At the DFT-HSE06 level, Na2BiSbO6 [R3] shows a net magnetization of 0.00 μ_B/atom.
At the r²SCAN+rVV10 level, the potassium rhodium telluride KRhTe [No. 129] (remark: the magnetic order is undecided) shows a net magnetization of 0.00 μ_B/atom.
According to DFT-r2SCAN, Si41C39 [No. 8] has a net magnetization of 0.00 μ_B/atom.
At the r²SCAN+rVV10 level, LiSr4BiTe3 [P4/nmm] shows a net magnetization of 0.00 μ_B/atom.
At the DFT-r2SCAN level, LiMgPdSn-type AlCoFeTi shows a net magnetization of 0.00 μ_B/atom.
At the DFT-r2SCAN level, the tantalum vanadium zinc carbide TaV2ZnC2 [No. 194] shows a net magnetization of 0.00 μ_B/atom.
At the DFT-r2SCAN level, Ni3Al2Si3 [P4/nmm] shows a net magnetization of 0.00 μ_B/atom.
According to DFT-HSE06, Ca4Sr4Ba4H5F19 [No. 111] has a net magnetization of 0.00 μ_B/atom.